r2SCAN+rVV10 predicts that a 180° wall with an (100) wall plane in the polar o-phase (Pca2_1) of HfO₂ (at +2% equibiaxial strain across the polar axis, tetragonal pattern retained and polar layers in register) has a mean bond length of Hf (inside a domain) of 2.163 Å, a mean bond length of Hf (at the wall) of 2.160 Å and a mean bond length of Hf (at the moving wall's transition state) of 2.175 Å.
r2SCAN+rVV10 gives the reaction N-H* + Hf(NMe2)4 → N-Hf(NMe2)3* + HNMe2 (first ligand exchange) on amorphous Si3N4 with 4.3 NH2 and 4.3 NH per nm² (1.16 nm² cell) (remark: its edge-sharing tetrahedra may be unusually reactive; one patch of a glass that a learned potential made) a zero-point correction to the reaction energy (from the separated reactants to the separated products) of 0.02 eV.
r2SCAN+rVV10 gives one NH3 molecule in organosilicate glass (SiCOH) with two methyl groups to three Si (modelled as Si27C18O45H54) (at one cell's lowest site, centred 3.16 Å from the nearest atom of the undisturbed glass, closest contact H to O 2.34 Å, at rest) (remark: the glass is a bond-switching model) a harmonic wavenumber of the guest with the glass held still (highest mode) of 3550 cm-1, a harmonic wavenumber of the guest with the glass held still (2nd highest mode) of 3550 cm-1, a harmonic wavenumber of the guest with the glass held still (3rd highest mode) of 3430 cm-1, a harmonic wavenumber of the guest with the glass held still (4th highest mode) of 1650 cm-1, a harmonic wavenumber of the guest with the glass held still (5th highest mode) of 1640 cm-1 and a harmonic wavenumber of the guest with the glass held still (6th highest mode) of 1070 cm-1.
r²SCAN predicts that an In atom (with a share of the trapped electrons; neighbours O at 2.22, 2.33 and 2.38 Å; nearest metal Zn at 3.20 Å; 1.74 Å from the defect) at an O vacancy (charge 0; the missing O was bonded to 2 In and 1 Zn; nearest metals In at 1.7 Å, Zn at 2.0 Å, In at 2.2 Å, In at 3.1 Å and Zn at 3.8 Å) in indium zinc oxide (amorphous, 1 In per 1 Zn) (remark: not checked against measurements; a learned potential made the glass; with the core hole its sign may differ) has an initial-state In 1s binding-energy shift (relative to its element's mean in the defect-free film) of 0.51 eV and an initial-state In 1s binding-energy shift (relative to the same atom without the defect) of 0.19 eV.
optB88-vdW//rev-vdW-DF2 predicts that the reaction SiI2CH2CHCH2* → SiICH2CHCH2* + I* on Si-terminated CoSi2(111) (remark: the same calculation in rev-vdW-DF2 missed its lab check) has an activation barrier from the adsorbed reactant of 0.18 eV.
rev-vdW-DF2//r2SCAN+rVV10 gives initially clean Cu(100) after adsorption of 3.9 O atoms per nm² (cell area 1.01 nm²) (remark: r2SCAN+rVV10 missed its lab check on level shifts) a work function of 5.25 eV and a change in work function from the unmodified surface of 0.49 eV.
r²SCAN gives a Ga atom (bonded to 4 O; 2.71 Å from the defect) at interstitial H (charge +1; as a hydroxyl; nearest metals Ga at 2.5 Å, Ga at 2.6 Å, Ga at 2.7 Å, In at 2.8 Å and Zn at 2.8 Å) in amorphous InGaZnO4 (cooled at 270 K/ps) (remark: not checked against measurements; a learned potential made the glass; without the cell's charged background, about 0.2 eV higher per unit of positive charge; with the core hole its sign may differ) an initial-state Ga 1s binding-energy shift (relative to its element's mean in the defect-free film) of -0.15 eV and an initial-state Ga 1s binding-energy shift (relative to the same atom without the defect) of 0.03 eV.
r2SCAN+SOC gives orthorhombic CuZrSi [Pnma] (r2SCAN-relaxed structure, b < a < c) a product ρλ of resistivity and mean free path (constant mean free path, along a) of 14.0 ×10⁻¹⁶ Ω m², a product ρλ of resistivity and mean free path (constant mean free path, along b) of 24.0 ×10⁻¹⁶ Ω m², a product ρλ of resistivity and mean free path (constant mean free path, along c) of 24.7 ×10⁻¹⁶ Ω m² and a product ρλ of resistivity and mean free path (constant mean free path, from the conductivity's mean over directions) of 19.5 ×10⁻¹⁶ Ω m².
r2SCAN+rVV10 predicts that substitutional defect Sn_Se in an unsupported 2H-WSe₂ sheet one monolayer thick has a most stable charge with Fermi level in mid gap of 0.00 e.
optB88-vdW//rev-vdW-DF2 predicts that the reaction CH3C(C)O* + O* → CH2C(C)O* + OH* on Ru(10-15) (remark: not checked against measurements) has a reaction energy (each species adsorbed separately) of 0.07 eV.
rev-vdW-DF2//r2SCAN+rVV10 gives the reaction Si-H* + SiHCl3 → Si-Cl* + SiH2Cl2 (ligand's swap with surface hydrogen) on H:Si(100)-2×1 with both atoms of every dimer singly terminated (simulation cell of area 1.18 nm²) (remark: not checked against measurements) an adsorption energy before reaction (negative if bound) of -0.34 eV, a reaction energy (from the separated reactants to the separated products) of -0.03 eV, a reaction energy (from the separated reactants to the adsorbed products, before desorption) of -0.29 eV and a desorption energy of the gaseous product of 0.26 eV.
ωB97M-V//r2SCAN+rVV10 gives the reaction O-[C3H9Si]* + InMe3 → O-InMe2* + [C3H9Si]Me (InMe3 = trimethylindium) at a full inhibitor layer of (dimethylamino)trimethylsilane (bound by SiMe3(NMe2) + H* → SiC3H9* + C2H7N; 2.8 per nm²) on a-SiO₂ (4.1 OH/nm²) (supercell area of 1.45 nm²) (remark: not checked against measurements; one patch of a glass that a learned potential made; the slab has a lower form) a transition-state energy (relative to the separated reactants) of 1.52 eV, an activation barrier (from the adsorbed state) of 2.23 eV, a reaction energy (from the separated reactants to the adsorbed products) of -0.25 eV and a reaction energy (from the separated reactants to the separated products) of -0.04 eV.